Simulation summary

WIr2 (#71) was studied in r²SCAN, where its mass per unit volume equals 21.43 g/cm³, its formation energy with respect to competing phases equals 129 meV atom⁻¹, its crystal binding energy relative to isolated atoms equals 7.64 eV per atom and its DOS at the Fermi level equals 0.70 per eV per atom. PrZrO2N (#14) was studied in HSE, where its mass per unit volume equals 6.68 g/cm³ and its formation energy with respect to competing phases equals 40 meV atom⁻¹. Within r²SCAN, Mg3Pd (#194) is found to have a mass per unit volume of 3.84 g/cm³, a formation energy with respect to competing phases of 26 meV atom⁻¹, a crystal binding energy relative to isolated atoms of 2.70 eV per atom and a DOS at the Fermi level of 0.46 per eV per atom. CaRuSn2 (Cmcm) was studied in r²SCAN, where its mass per unit volume equals 7.03 g/cm³, its formation energy with respect to competing phases equals 14 meV atom⁻¹, its crystal binding energy relative to isolated atoms equals 4.16 eV per atom and its DOS at the Fermi level equals 0.51 per eV per atom. Sr23Hf4VO32 (Cmmm) was studied in r2SCAN0, where its mass per unit volume equals 5.40 g/cm³ and its formation energy with respect to competing phases equals 40 meV atom⁻¹. Within r²SCAN, HfTa2C3 (Immm) is found to have a mass per unit volume of 13.87 g/cm³, a formation energy with respect to competing phases of 4 meV atom⁻¹, a crystal binding energy relative to isolated atoms of 8.37 eV per atom and a DOS at the Fermi level of 0.26 per eV per atom. half-Heusler LiAlSi was studied in r²SCAN, where its mass per unit volume equals 1.99 g/cm³, its formation energy with respect to competing phases equals -102 meV atom⁻¹ and its crystal binding energy relative to isolated atoms equals 3.53 eV per atom. Within r²SCAN, tricopper arsenide (Cu3As) (#221) is found to have a mass per unit volume of 8.66 g/cm³, a formation energy with respect to competing phases of 46 meV atom⁻¹, a crystal binding energy relative to isolated atoms of 3.60 eV per atom and a DOS at the Fermi level of 0.28 per eV per atom. Measurements on Cu3As (domeykite, I-43d) find a density of 7.81 g/cm³. Within r²SCAN, CeNiRu2B2 (Cmmm) is found to have a mass per unit volume of 9.38 g/cm³, a formation energy with respect to competing phases of -42 meV atom⁻¹, a crystal binding energy relative to isolated atoms of 6.18 eV per atom and a DOS at the Fermi level of 0.57 per eV per atom. Within r²SCAN, La4CoSi5O18 (#6) is found to have a mass per unit volume of 4.23 g/cm³, a formation energy with respect to competing phases of 93 meV atom⁻¹ and a crystal binding energy relative to isolated atoms of 6.48 eV per atom. Within r2SCAN+rVV10, La-123 (La-123) is found to have a mass per unit volume of 6.72 g/cm³, a formation energy with respect to competing phases of -1 meV atom⁻¹, a crystal binding energy relative to isolated atoms of 5.24 eV per atom and a DOS at the Fermi level of 0.22 per eV per atom. Within r²SCAN, Pd5InSe2 (I4/mmm) is found to have a mass per unit volume of 8.81 g/cm³, a formation energy with respect to competing phases of 17 meV atom⁻¹, a crystal binding energy relative to isolated atoms of 3.92 eV per atom and a DOS at the Fermi level of 0.45 per eV per atom.